DFT results

When the reaction O-Ta(NMe2)4* + H → O-Ta(NMe2)3* + HNMe2 (ligand's removal by a hydrogen atom; following O-H* + Ta(NMe2)5 → O-Ta(NMe2)4* + HNMe2; the grafted Ta is bonded to one O of the surface) on hydroxylated α-cristobalite SiO2(101) with 4.9 single silanols per nm² (1.63 nm² cell) is calculated with transition-state theory on r2SCAN+rVV10 (remark: not checked against measurements; an electron probably moves on adsorption; the surface has already gained unpaired spins), the log10 of the rate coefficient in s⁻¹ for crossing the barrier out of the adsorbed state at 100 °C is 8.1, the log10 of the rate coefficient in s⁻¹ for crossing the barrier out of the adsorbed state at 200 °C is 9.2, the log10 of the rate coefficient in s⁻¹ for crossing the barrier out of the adsorbed state at 300 °C is 9.9 and the log10 of the rate coefficient in s⁻¹ for crossing the barrier out of the adsorbed state at 400 °C is 10.4.
When the etch step (*Si)GeH(OH)2 → *Si(OH) + GeH(OH)(g) (GeH(OH) leaving) on H-Si(111) surface with each top Si atom singly terminated (1.15 nm² cell) is calculated with transition-state theory on RPBE//r2SCAN+rVV10 (remark: r2SCAN+rVV10 missed its lab check on barriers), the decadic logarithm of the rate coefficient in s⁻¹ for passage over the barrier at 25 °C is -6.5, the decadic logarithm of the rate coefficient in s⁻¹ for passage over the barrier at 250 °C is 1.7 and the decadic logarithm of the rate coefficient in s⁻¹ for passage over the barrier at 600 °C is 6.0.
When the reaction PH2* → PH* + H* (decomposition of an adsorbed fragment; the group's H moves to a surface Si atom that is two bonds from its site, and its P atom bonds to a surface Si atom that is two bonds from its site) at the two atoms of one dimer (Si-PH2 and Ge-H) on Si(001) 2×1 surface without co-adsorbates (2.36 nm² cell) is calculated with transition-state theory on HSE06-D3(BJ)//r2SCAN+rVV10 (remark: r2SCAN+rVV10 missed its lab check on barriers; a bare dimer is flat rather than buckled in some state; a spin crossing wasn't calculated; its electronic state is in doubt), the common logarithm of the reaction rate constant over the barrier (s⁻¹) at T = 400 °C is 4.6, the common logarithm of the reaction rate constant over the barrier (s⁻¹) at T = 600 °C is 6.5, the common logarithm of the reaction rate constant over the barrier (s⁻¹) at T = 800 °C is 7.6 and the common logarithm of the reaction rate constant over the barrier (s⁻¹) at T = 1000 °C is 8.5.
We ran transition-state theory on rev-vdW-DF2//r2SCAN+rVV10 on the reaction N-AlMe2* + NH3 + NH3 → N-AlMe(NH2)* + CH4 + NH3 (co-reactant's ligand exchange; following N-H* + AlMe3 → N-AlMe2* + CH4; the grafted Al is bonded to one N and two NH2 of the surface) on β-Si3N4(0001) bearing 6.0 NH2 groups and 6.0 NH groups per nm² (1.50 nm² cell) (remark: r2SCAN+rVV10 missed its lab check on barriers) and found that its log10 of the rate coefficient in s⁻¹ for crossing the barrier out of the adsorbed state at 100 °C is -5.6, its log10 of the rate coefficient in s⁻¹ for crossing the barrier out of the adsorbed state at 200 °C is -2.1, its log10 of the rate coefficient in s⁻¹ for crossing the barrier out of the adsorbed state at 300 °C is 0.2 and its log10 of the rate coefficient in s⁻¹ for crossing the barrier out of the adsorbed state at 400 °C is 1.9.
When the ligand transfer F* + Hacac → acac* + HF, which hands acac to a top In atom (originally bonded to 6 F) on InF3 surface with (01-12) orientation (1.17 nm² cell) is calculated with transition-state theory on r2SCAN+rVV10 (remark: this method missed its lab check on barriers; the barrier may be largely the molecule's release from another site; the products lie above the transition state), the log10 of the unimolecular rate constant in s⁻¹ at 150 °C, adsorbed state to transition state is 5.0, the log10 of the unimolecular rate constant in s⁻¹ at 250 °C, adsorbed state to transition state is 6.6 and the log10 of the unimolecular rate constant in s⁻¹ at 350 °C, adsorbed state to transition state is 7.7.